Relaxed structures from a DFT study of these cases:
- a C dangling bond (backed by three Si) with As in place of the C near the interface of SiO2 on the polar faces of 4H-SiC
- a C dangling bond (backed by three Si) near the interface of SiO2 on the polar faces of 4H-SiC

They can include metastable forms and reference structures, such as a clean host or a free molecule. Learned potentials proposed many of the starting structures, and made any amorphous part.

A periodic cell (AsC90H7O63Si120), relaxed in HSE06:
281
Lattice="11.0972 0 0 -0.4268 11.089 0 -0.8096 0.6209 25.9901" pbc="T T T"
As 1.849 2.421 0.069
C 4.093 4.677 0.521
C 4.993 1.612 0.649
C 3.161 7.605 0.644
C 0.939 5.358 0.743
C 6.159 6.873 0.713
C 8.257 9.027 0.712
C 10.812 0.086 0.779
C 7.964 1.04 0.756
C 9.947 3.066 0.815
C 7.01 3.897 0.806
C 9.164 6.075 0.822
C 0.169 8.306 0.82
C 5.301 9.808 0.787
C 2.332 10.516 0.766
Si 3.748 2.929 1.219
Si 2.744 5.849 1.192
Si 5.741 5.155 1.315
Si 4.869 8.082 1.339
Si 7.026 10.325 1.282
Si 1.429 0.572 1.367
Si 6.617 2.171 1.377
Si 0.508 3.658 1.402
Si 8.701 4.332 1.416
Si 7.842 7.329 1.366
Si 1.895 8.797 1.356
Si 9.954 9.492 1.392
Si 4.038 11.036 1.366
Si 9.626 1.363 1.514
Si -0.251 6.614 1.454
C 3.622 2.899 3.149
C 2.744 5.843 3.137
C 1.463 0.668 3.249
C 5.723 5.12 3.212
C 7.867 7.324 3.248
C 4.87 8.073 3.224
C 1.899 8.801 3.242
C 7.027 10.314 3.2
C 4.032 11.035 3.244
C 9.596 1.389 3.345
C 6.592 2.154 3.257
C 0.609 3.614 3.269
C 8.724 4.363 3.284
C -0.235 6.578 3.304
C 9.989 9.521 3.272
Si 3.181 1.179 3.844
Si 2.338 4.125 3.814
Si 4.441 6.345 3.834
Si 6.583 8.575 3.844
Si 6.166 0.43 3.869
Si 0.206 1.895 3.917
Si 8.295 2.636 3.904
Si 5.308 3.392 3.851
Si 10.434 4.851 3.905
Si 7.43 5.602 3.872
Si 1.488 7.071 3.861
Si 9.571 7.808 3.904
Si 3.6 9.307 3.869
Si 0.611 10.024 3.882
Si 8.718 10.751 3.908
C 5.308 3.383 5.748
C 2.341 4.124 5.727
C 4.448 6.346 5.734
C 6.584 8.568 5.742
C 6.165 0.418 5.759
C 3.18 1.175 5.75
C 0.199 1.898 5.791
C 8.294 2.634 5.78
C 10.439 4.852 5.779
C 7.437 5.6 5.758
C 1.488 7.074 5.753
C 9.579 7.809 5.781
C 3.603 9.306 5.762
C 0.617 10.031 5.775
C 8.718 10.756 5.786
Si 1.48 0.67 6.401
Si 9.577 1.397 6.388
Si 6.581 2.139 6.381
Si 3.608 2.893 6.385
Si 0.638 3.629 6.38
Si 8.723 4.364 6.38
Si 5.724 5.114 6.366
Si 2.758 5.843 6.383
Si -0.22 6.581 6.377
Si 7.858 7.331 6.37
Si 4.879 8.07 6.375
Si 1.903 8.8 6.391
Si 10.006 9.534 6.404
Si 7.01 10.28 6.401
Si 4.032 11.029 6.389
C 5.723 5.115 8.246
C -0.214 6.585 8.25
C 7.858 7.337 8.242
C 1.478 0.673 8.29
C 9.576 1.394 8.258
C 6.578 2.129 8.261
C 3.611 2.887 8.283
C 0.644 3.63 8.256
C 8.729 4.361 8.254
C 2.756 5.843 8.279
C 4.883 8.068 8.267
C 1.905 8.8 8.279
C 10.01 9.539 8.285
C 7.011 10.283 8.29
C 4.031 11.025 8.285
Si 10.04 3.108 8.85
Si 6.989 3.861 8.837
Si 9.16 6.119 8.827
Si 7.873 0.922 8.917
Si 4.88 1.655 8.94
Si 1.909 2.404 8.924
Si 4.031 4.61 8.918
Si 1.051 5.348 8.912
Si 6.161 6.835 8.891
Si 3.186 7.568 8.916
Si 0.196 8.304 8.903
Si 8.294 9.05 8.906
Si 5.306 9.788 8.922
Si 2.33 10.526 8.915
Si -0.665 11.27 8.909
C 10.053 3.096 10.708
C 6.982 3.85 10.685
C 9.162 6.124 10.673
C 7.878 0.926 10.825
C 1.908 2.412 10.828
C 4.037 4.611 10.822
C 1.051 5.344 10.818
C 6.164 6.833 10.784
C 3.192 7.57 10.82
C 0.194 8.298 10.79
C 8.295 9.049 10.797
C 5.308 9.787 10.825
C 2.327 10.527 10.802
C -0.668 11.277 10.798
C 4.879 1.653 10.867
Si 8.732 4.357 11.09
Si 1.472 0.678 11.407
Si 6.605 2.167 11.45
Si 5.771 5.095 11.387
Si -0.258 6.563 11.396
Si 7.881 7.302 11.387
Si 1.897 8.802 11.418
Si 10.013 9.545 11.394
Si 7.019 10.283 11.439
Si 9.587 1.428 11.454
Si 3.6 2.904 11.5
Si 0.603 3.624 11.457
Si 2.764 5.845 11.453
Si 4.9 8.063 11.463
Si 4.021 11.001 11.48
C 8.74 4.339 12.813
C 1.477 0.679 13.262
C 5.819 5.083 13.264
C -0.284 6.532 13.295
C 7.902 7.27 13.28
C 1.879 8.798 13.291
C 10.017 9.559 13.262
C 7.021 10.282 13.326
C 9.584 1.454 13.428
C 6.622 2.179 13.379
C 0.565 3.628 13.408
C 2.785 5.861 13.356
C 4.92 8.057 13.402
C 4.021 10.982 13.401
C 3.583 2.924 13.46
Si 10.194 4.793 13.842
Si 7.639 5.437 13.788
Si 9.597 7.815 13.842
Si 8.357 2.883 13.871
Si 4.557 6.299 13.918
Si 1.422 7.073 13.892
Si 0.619 10.047 13.881
Si 8.73 10.776 13.926
Si 6.171 0.432 13.965
Si 3.162 1.149 13.96
Si 0.227 1.874 13.99
Si 5.35 3.417 13.957
Si 2.247 4.199 14.04
Si 6.666 8.528 13.957
Si 3.557 9.216 14.031
C 8.72 4.408 15.129
H 1.263 7.144 15.34
O 4.798 6.164 15.545
O 9.541 7.944 15.471
O 0.672 10.215 15.525
O 6.067 0.446 15.581
O 2.954 1.027 15.589
O 0.432 1.658 15.649
O 5.516 3.632 15.586
O 6.995 8.563 15.586
O 3.332 8.94 15.648
O 8.737 10.513 15.555
O 1.995 4.488 15.656
Si 8.49 9.003 16.121
Si 1.531 0.543 16.216
H 8.703 4.449 16.214
Si 5.189 4.917 16.513
Si 6.225 0.753 17.144
H 10.407 1.78 17.07
Si 2.405 5.139 17.09
O 2.45 6.753 17.083
Si 3.085 8.248 17.108
O 7.456 1.778 17.321
O 3.884 4.574 17.398
O 6.274 5.28 17.647
O 4.892 1.466 17.741
O 8.756 8.947 17.688
O 4.54 8.193 17.794
O 1.227 11.491 17.817
O 10.028 1.559 17.93
O 6.07 10.411 17.863
O 2.092 9.099 18.059
O 1.516 4.596 18.326
Si 8.618 2.162 18.375
O 8.72 3.784 18.503
Si 5.581 9.075 18.642
O 8.953 6.483 18.706
Si 8.395 7.989 18.932
Si 1.49 10.32 18.934
O 6.785 8.077 19.042
Si 4.559 2.222 19.139
Si 5.883 5.041 19.242
O 3 2.614 19.274
O 5.49 3.488 19.408
Si 8.701 5.075 19.481
Si 1.896 3.719 19.649
H 4.834 5.938 19.715
O 0.087 10.005 19.657
O 8.199 1.46 19.77
O 4.871 9.561 19.993
O 7.226 5.232 20.126
O 0.542 3.014 20.182
O 2.523 10.666 20.154
O 4.971 1.168 20.282
O 9.057 8.595 20.259
O 9.792 4.851 20.643
Si 4.069 10.773 20.672
Si -0.989 9.681 20.815
O 2.446 4.665 20.874
Si 8.703 1.161 21.268
Si -0.5 3.6 21.288
O 9.28 10.979 21.302
O 9.562 2.459 21.73
O 1.041 6.686 21.766
O -0.235 9.002 22.078
O 7.382 0.915 22.186
Si 1.665 5.245 22.178
O 4.532 10.693 22.224
O 0.428 4.213 22.485
Si 0.178 7.615 22.769
Si 5.653 11.542 23.05
O 9.939 6.789 23.215
O 2.553 5.51 23.506
O 5.296 1.636 23.787
O 8.825 4.462 24.133
O 1.121 7.87 24.064
O 2.743 1.47 24.336
O 9.679 2.005 24.333
O 4.085 3.693 24.26
O 5.1 5.98 24.325
O 3.913 8.141 24.294
O 6.651 8.264 24.287
O 2.34 10.054 24.332
O 6.172 10.679 24.303
O 8.715 10.352 24.356
O -0.002 11.273 24.354
Si 9.551 5.895 24.497
Si 3.69 5.181 24.617
Si 4.137 2.186 24.745
Si 5.315 7.506 24.835
Si 2.416 8.516 24.782
Si 7.304 9.677 24.846
Si 1.509 11.29 24.908
Si 9.618 11.619 24.903
Si 8.758 3.123 25.073
O -0.143 5.753 25.329
O 7.402 2.163 25.374
O 8.487 6.755 25.374
H 6.239 4.507 25.703
H -0.663 8.871 25.716
H 4.462 10.437 25.684

A periodic cell (AsC90H7O63Si120, charge +1, net moment 1 μB), relaxed in HSE06:
281
Lattice="11.0972 0 0 -0.4268 11.089 0 -0.8096 0.6209 25.9901" pbc="T T T"
As 1.862 2.449 0.057
C 4.106 4.683 0.517
C 3.168 7.618 0.634
C 7.961 1.035 0.745
C 4.989 1.616 0.651
C 0.964 5.309 0.693
C 6.168 6.873 0.707
C 8.263 9.021 0.707
C 10.817 0.073 0.774
C 9.95 3.044 0.808
C 7.014 3.891 0.798
C 9.175 6.058 0.809
C 0.184 8.278 0.814
C 5.301 9.812 0.782
C 2.328 10.535 0.761
Si 3.765 2.944 1.233
Si 2.77 5.862 1.193
Si 5.752 5.16 1.317
Si 4.876 8.086 1.34
Si 7.025 10.321 1.282
Si 1.413 0.572 1.386
Si 6.617 2.169 1.381
Si 0.458 3.653 1.444
Si 8.695 4.327 1.422
Si 7.844 7.332 1.371
Si 1.899 8.802 1.362
Si 9.953 9.478 1.396
Si 4.04 11.041 1.373
Si 9.616 1.343 1.518
Si -0.264 6.607 1.477
C 3.62 2.901 3.15
C 2.743 5.844 3.128
C 5.726 5.118 3.208
C 7.872 7.32 3.246
C 4.873 8.073 3.22
C 1.9 8.804 3.24
C 7.029 10.312 3.197
C 4.032 11.036 3.244
C 1.462 0.672 3.253
C 9.594 1.384 3.344
C 6.592 2.152 3.254
C 0.606 3.615 3.275
C 8.725 4.359 3.282
C -0.232 6.57 3.306
C 9.993 9.516 3.269
Si 2.343 4.129 3.822
Si 4.445 6.345 3.838
Si 6.584 8.574 3.849
Si 6.167 0.428 3.876
Si 3.185 1.179 3.853
Si 0.199 1.888 3.932
Si 8.292 2.631 3.912
Si 5.311 3.392 3.858
Si 10.423 4.852 3.925
Si 7.428 5.6 3.88
Si 1.494 7.074 3.868
Si 9.568 7.809 3.914
Si 3.604 9.308 3.876
Si 0.612 10.022 3.892
Si 8.716 10.746 3.915
C 5.308 3.382 5.748
C 2.34 4.124 5.726
C 4.448 6.345 5.732
C 6.585 8.566 5.741
C 6.166 0.416 5.759
C 3.18 1.175 5.751
C 0.198 1.898 5.795
C 8.294 2.632 5.781
C 10.438 4.85 5.785
C 7.438 5.598 5.758
C 1.489 7.073 5.752
C 9.58 7.807 5.782
C 3.603 9.305 5.762
C 0.618 10.031 5.777
C 8.719 10.754 5.786
Si 1.481 0.67 6.411
Si 9.575 1.395 6.398
Si 6.581 2.137 6.389
Si 3.609 2.892 6.393
Si 0.639 3.628 6.391
Si 8.721 4.361 6.391
Si 5.723 5.113 6.373
Si 2.759 5.843 6.391
Si -0.219 6.581 6.388
Si 7.858 7.33 6.378
Si 4.88 8.068 6.382
Si 1.905 8.8 6.399
Si 10.007 9.534 6.413
Si 7.01 10.278 6.409
Si 4.033 11.028 6.397
C 5.723 5.114 8.247
C 7.859 7.336 8.244
C 1.478 0.673 8.292
C 9.576 1.393 8.261
C 6.578 2.128 8.263
C 3.611 2.887 8.284
C 0.644 3.629 8.26
C 8.729 4.359 8.257
C 2.757 5.842 8.28
C -0.213 6.584 8.253
C 4.884 8.066 8.268
C 1.905 8.799 8.281
C 10.01 9.538 8.287
C 7.012 10.282 8.291
C 4.032 11.024 8.287
Si 6.988 3.86 8.845
Si 9.16 6.118 8.835
Si 7.872 0.92 8.925
Si 4.88 1.654 8.948
Si 1.909 2.403 8.932
Si 10.04 3.107 8.858
Si 4.031 4.609 8.925
Si 1.052 5.347 8.92
Si 6.161 6.834 8.898
Si 3.187 7.567 8.924
Si 0.197 8.303 8.911
Si 8.294 9.049 8.914
Si 5.306 9.787 8.929
Si 2.33 10.525 8.922
Si -0.665 11.269 8.917
C 10.053 3.095 10.712
C 6.982 3.85 10.688
C 9.162 6.123 10.676
C 7.878 0.925 10.828
C 1.908 2.412 10.831
C 4.037 4.611 10.824
C 1.052 5.344 10.822
C 6.165 6.832 10.787
C 3.192 7.569 10.822
C 0.193 8.297 10.794
C 8.295 9.048 10.8
C 5.308 9.786 10.827
C 2.327 10.526 10.804
C -0.668 11.277 10.801
C 4.879 1.653 10.869
Si 8.732 4.356 11.097
Si 1.472 0.677 11.413
Si 5.771 5.095 11.394
Si -0.258 6.562 11.404
Si 7.881 7.301 11.395
Si 1.897 8.801 11.424
Si 10.013 9.545 11.401
Si 7.019 10.282 11.446
Si 9.587 1.428 11.461
Si 6.605 2.166 11.457
Si 3.6 2.903 11.507
Si 0.603 3.623 11.464
Si 2.764 5.845 11.46
Si 4.901 8.062 11.47
Si 4.021 11 11.486
C 8.74 4.339 12.818
C 1.477 0.679 13.266
C 5.818 5.082 13.269
C -0.284 6.532 13.299
C 7.901 7.269 13.284
C 1.879 8.797 13.294
C 10.017 9.559 13.265
C 7.02 10.282 13.33
C 9.584 1.454 13.431
C 6.621 2.179 13.383
C 0.565 3.627 13.412
C 2.785 5.86 13.36
C 4.92 8.056 13.406
C 4.02 10.981 13.404
C 3.583 2.923 13.462
Si 10.194 4.793 13.848
Si 7.639 5.437 13.794
Si 9.597 7.815 13.848
Si 8.356 2.882 13.877
Si 4.557 6.299 13.925
Si 1.422 7.072 13.898
Si 0.619 10.047 13.887
Si 8.73 10.776 13.931
Si 6.17 0.431 13.97
Si 3.162 1.149 13.964
Si 0.226 1.874 13.996
Si 5.349 3.416 13.963
Si 2.247 4.198 14.046
Si 6.665 8.527 13.964
Si 3.557 9.216 14.036
C 8.72 4.408 15.134
H 1.263 7.143 15.345
O 9.541 7.945 15.476
O 0.673 10.216 15.529
O 6.063 0.447 15.585
O 2.955 1.029 15.592
O 5.514 3.63 15.591
O 4.797 6.162 15.551
O 6.996 8.564 15.591
O 8.738 10.514 15.559
O 0.431 1.658 15.653
O 1.994 4.486 15.66
O 3.329 8.938 15.65
Si 8.491 9.005 16.127
Si 1.532 0.545 16.219
H 8.703 4.449 16.219
Si 5.188 4.915 16.52
Si 6.225 0.752 17.148
H 10.409 1.772 17.084
Si 2.404 5.138 17.096
O 2.446 6.751 17.087
Si 3.082 8.246 17.111
O 7.456 1.778 17.323
O 3.882 4.572 17.405
O 6.273 5.276 17.653
O 8.757 8.951 17.693
O 4.894 1.463 17.754
O 4.537 8.19 17.795
O 1.229 11.496 17.819
O 10.027 1.557 17.944
O 6.073 10.409 17.865
O 2.088 9.099 18.062
O 1.514 4.594 18.333
Si 8.616 2.166 18.376
O 8.722 3.787 18.505
Si 5.581 9.072 18.638
O 8.956 6.486 18.711
Si 8.393 7.99 18.934
Si 1.488 10.321 18.933
O 6.783 8.073 19.044
Si 4.561 2.221 19.149
Si 5.881 5.041 19.248
O 3 2.609 19.286
O 5.488 3.489 19.422
Si 8.699 5.078 19.481
Si 1.896 3.715 19.651
H 4.833 5.939 19.722
O 0.081 10.015 19.655
O 8.19 1.472 19.776
O 4.871 9.559 19.991
O 7.225 5.233 20.131
O 0.542 3.013 20.196
O 2.518 10.661 20.159
O 4.966 1.168 20.298
O 9.051 8.599 20.264
O 9.788 4.855 20.649
Si 4.065 10.767 20.666
Si -0.998 9.693 20.805
O 2.444 4.661 20.883
Si 8.696 1.169 21.268
Si -0.505 3.604 21.289
O 9.27 10.986 21.309
O 9.556 2.464 21.745
O 1.05 6.696 21.77
O -0.238 9.02 22.074
O 7.377 0.925 22.2
Si 1.661 5.247 22.174
O 4.53 10.677 22.223
O 0.417 4.226 22.495
Si 0.184 7.636 22.753
Si 5.645 11.53 23.041
O 9.945 6.803 23.21
O 2.542 5.509 23.517
O 5.268 1.603 23.802
O 8.832 4.46 24.135
O 1.123 7.904 24.056
O 9.691 2 24.34
O 4.104 3.698 24.263
O 5.107 5.983 24.318
O 3.922 8.147 24.289
O 6.664 8.257 24.282
O 2.373 10.083 24.337
O 6.173 10.674 24.304
O 2.694 1.525 24.371
O 8.721 10.34 24.355
O 0.001 11.262 24.353
Si 9.54 5.902 24.469
Si 3.698 5.187 24.604
Si 4.129 2.192 24.746
Si 5.322 7.509 24.825
Si 2.427 8.534 24.766
Si 7.305 9.674 24.837
Si 1.509 11.295 24.902
Si 9.619 11.606 24.893
Si 8.756 3.112 25.059
O -0.142 5.809 25.32
O 7.4 2.16 25.366
O 8.49 6.751 25.373
H 6.242 4.502 25.695
H -0.653 8.843 25.711
H 4.463 10.442 25.679

A periodic cell (AsC90H7O63Si120, charge +2), relaxed in HSE06:
281
Lattice="11.0972 0 0 -0.4268 11.089 0 -0.8096 0.6209 25.9901" pbc="T T T"
As 1.856 2.433 0.052
C 4.101 4.682 0.519
C 4.983 1.617 0.65
C 3.166 7.618 0.635
C 7.959 1.038 0.74
C 0.95 5.316 0.701
C 6.166 6.874 0.707
C 8.261 9.023 0.708
C 10.813 0.074 0.773
C 9.956 3.045 0.806
C 7.014 3.892 0.797
C 9.176 6.06 0.803
C 0.181 8.288 0.814
C 5.298 9.813 0.781
C 2.328 10.533 0.76
Si 3.752 2.948 1.232
Si 2.761 5.866 1.193
Si 5.746 5.163 1.316
Si 4.871 8.089 1.338
Si 7.021 10.325 1.278
Si 1.411 0.573 1.38
Si 6.61 2.173 1.379
Si 0.471 3.658 1.439
Si 8.697 4.332 1.419
Si 7.839 7.338 1.37
Si 1.897 8.805 1.36
Si 9.948 9.484 1.396
Si 4.035 11.044 1.371
Si 9.616 1.348 1.518
Si -0.26 6.618 1.473
C 2.742 5.845 3.132
C 3.619 2.901 3.153
C 5.725 5.118 3.209
C 7.873 7.319 3.246
C 4.872 8.073 3.221
C 1.9 8.805 3.241
C 7.028 10.312 3.196
C 4.032 11.036 3.244
C 1.462 0.672 3.252
C 9.594 1.385 3.345
C 6.592 2.152 3.254
C 0.608 3.614 3.275
C 8.726 4.359 3.281
C -0.231 6.572 3.305
C 9.992 9.517 3.271
Si 2.342 4.13 3.824
Si 4.444 6.347 3.837
Si 6.582 8.576 3.848
Si 6.165 0.429 3.875
Si 3.182 1.18 3.852
Si 0.199 1.89 3.93
Si 8.291 2.632 3.911
Si 5.308 3.393 3.857
Si 10.424 4.854 3.922
Si 7.426 5.601 3.878
Si 1.494 7.077 3.869
Si 9.567 7.812 3.915
Si 3.603 9.31 3.876
Si 0.612 10.024 3.892
Si 8.715 10.749 3.915
C 5.309 3.381 5.75
C 2.34 4.124 5.73
C 4.448 6.345 5.733
C 6.586 8.566 5.741
C 6.166 0.416 5.76
C 3.18 1.174 5.753
C 0.198 1.897 5.796
C 8.294 2.632 5.782
C 10.438 4.851 5.785
C 7.438 5.597 5.759
C 1.489 7.074 5.754
C 9.581 7.808 5.784
C 3.604 9.305 5.763
C 0.618 10.031 5.779
C 8.72 10.754 5.788
Si 1.482 0.669 6.411
Si 9.576 1.395 6.398
Si 6.581 2.136 6.39
Si 3.609 2.891 6.394
Si 0.639 3.627 6.392
Si 8.722 4.36 6.39
Si 5.724 5.111 6.373
Si 2.76 5.843 6.392
Si -0.217 6.581 6.388
Si 7.859 7.329 6.378
Si 4.881 8.068 6.382
Si 1.906 8.8 6.4
Si 10.009 9.534 6.413
Si 7.011 10.277 6.409
Si 4.033 11.027 6.398
C 5.723 5.114 8.248
C 7.859 7.336 8.245
C 1.479 0.673 8.295
C 9.576 1.392 8.264
C 6.578 2.127 8.265
C 3.611 2.887 8.287
C 0.645 3.63 8.264
C 8.729 4.359 8.259
C 2.757 5.843 8.283
C -0.212 6.583 8.255
C 4.884 8.066 8.27
C 1.906 8.799 8.284
C 10.01 9.537 8.289
C 7.012 10.282 8.293
C 4.032 11.024 8.289
Si 6.989 3.857 8.846
Si 9.162 6.118 8.837
Si 7.874 0.918 8.929
Si 1.911 2.401 8.937
Si 10.041 3.106 8.862
Si 4.033 4.607 8.928
Si 1.054 5.347 8.925
Si 6.162 6.833 8.9
Si 3.189 7.566 8.927
Si 0.2 8.302 8.914
Si 8.296 9.048 8.916
Si 5.307 9.785 8.932
Si 2.333 10.523 8.925
Si -0.662 11.268 8.92
Si 4.881 1.651 8.951
C 10.055 3.093 10.719
C 6.981 3.848 10.69
C 9.163 6.124 10.678
C 7.879 0.924 10.831
C 1.909 2.412 10.834
C 4.038 4.61 10.827
C 1.053 5.343 10.826
C 6.165 6.832 10.788
C 3.193 7.569 10.825
C 0.195 8.296 10.796
C 8.295 9.047 10.803
C 5.309 9.786 10.83
C 2.328 10.526 10.807
C -0.668 11.277 10.804
C 4.879 1.652 10.872
Si 8.726 4.362 11.101
Si 1.471 0.679 11.421
Si 5.769 5.097 11.4
Si -0.259 6.564 11.412
Si 7.879 7.303 11.401
Si 1.895 8.803 11.432
Si 10.011 9.546 11.409
Si 9.584 1.428 11.473
Si 6.603 2.167 11.466
Si 3.6 2.905 11.517
Si 0.603 3.626 11.476
Si 2.764 5.847 11.469
Si 4.9 8.064 11.478
Si 7.017 10.283 11.454
Si 4.02 11.001 11.495
C 8.749 4.329 12.822
C 1.48 0.677 13.27
C 5.824 5.078 13.271
C -0.281 6.529 13.304
C 7.906 7.264 13.287
C 1.881 8.795 13.299
C 10.02 9.556 13.27
C 7.023 10.279 13.334
C 9.587 1.45 13.437
C 6.624 2.176 13.388
C 0.569 3.625 13.416
C 2.79 5.858 13.365
C 4.924 8.054 13.409
C 4.022 10.978 13.409
C 3.586 2.922 13.468
Si 7.641 5.436 13.804
Si 8.356 2.881 13.889
Si 10.196 4.793 13.859
Si 4.56 6.298 13.935
Si 1.423 7.072 13.91
Si 9.598 7.814 13.859
Si 0.62 10.047 13.898
Si 8.731 10.773 13.944
Si 6.17 0.43 13.983
Si 3.163 1.148 13.975
Si 0.228 1.873 14.009
Si 5.352 3.416 13.975
Si 6.667 8.527 13.974
Si 3.557 9.214 14.049
Si 2.247 4.199 14.06
C 8.719 4.409 15.139
H 1.261 7.143 15.356
O 9.542 7.944 15.483
O 0.673 10.217 15.535
O 6.064 0.445 15.592
O 2.956 1.026 15.598
O 5.522 3.633 15.596
O 4.807 6.16 15.554
O 6.999 8.559 15.596
O 8.739 10.51 15.566
O 0.436 1.659 15.658
O 1.987 4.489 15.666
O 3.329 8.932 15.655
Si 8.492 9.002 16.141
Si 1.534 0.544 16.234
H 8.699 4.452 16.224
Si 5.19 4.914 16.533
H 10.417 1.79 17.105
Si 2.401 5.137 17.107
O 2.447 6.75 17.088
Si 3.082 8.244 17.124
Si 6.228 0.75 17.16
O 7.462 1.774 17.322
O 3.879 4.567 17.403
O 6.273 5.278 17.663
O 8.758 8.949 17.703
O 4.897 1.464 17.758
O 4.54 8.189 17.799
O 1.23 11.496 17.829
O 6.074 10.404 17.869
O 10.028 1.554 17.954
O 2.087 9.101 18.065
O 1.512 4.59 18.339
Si 8.616 2.166 18.383
O 8.722 3.788 18.503
Si 5.582 9.069 18.648
O 8.957 6.486 18.715
Si 8.392 7.987 18.946
Si 1.486 10.319 18.944
O 6.783 8.07 19.049
Si 4.562 2.219 19.156
O 3.002 2.608 19.288
Si 5.885 5.04 19.262
O 5.49 3.487 19.425
Si 8.703 5.077 19.485
Si 1.896 3.71 19.659
H 4.834 5.937 19.733
O 0.078 10.01 19.657
O 8.185 1.473 19.781
O 4.869 9.556 19.998
O 7.231 5.231 20.139
O 0.544 3.006 20.204
O 2.516 10.659 20.168
O 4.967 1.165 20.302
O 9.048 8.599 20.276
O 9.795 4.853 20.648
Si 4.063 10.765 20.672
Si -1 9.694 20.811
O 2.445 4.661 20.887
Si 8.696 1.171 21.271
Si -0.504 3.602 21.293
O 9.272 10.99 21.313
O 9.553 2.467 21.749
O 1.049 6.699 21.77
O -0.238 9.024 22.081
O 7.379 0.923 22.206
Si 1.658 5.25 22.175
O 4.527 10.678 22.23
O 0.416 4.228 22.5
Si 0.182 7.637 22.752
Si 5.645 11.53 23.043
O 9.942 6.804 23.207
O 2.54 5.516 23.518
O 5.276 1.607 23.806
O 8.824 4.463 24.137
O 1.117 7.901 24.061
O 9.69 1.999 24.338
O 4.095 3.698 24.264
O 5.108 5.979 24.325
O 3.919 8.142 24.29
O 6.666 8.252 24.287
O 2.375 10.079 24.337
O 6.168 10.672 24.309
O 2.696 1.518 24.364
O 8.719 10.339 24.356
O -0.001 11.257 24.354
Si 9.543 5.901 24.464
Si 3.694 5.188 24.599
Si 4.127 2.191 24.739
Si 5.321 7.507 24.821
Si 2.423 8.53 24.762
Si 7.303 9.673 24.833
Si 1.508 11.292 24.896
Si 9.618 11.604 24.889
Si 8.757 3.113 25.054
O -0.148 5.803 25.323
O 7.402 2.158 25.369
O 8.496 6.756 25.376
H 6.242 4.503 25.694
H -0.654 8.85 25.711
H 4.461 10.443 25.678
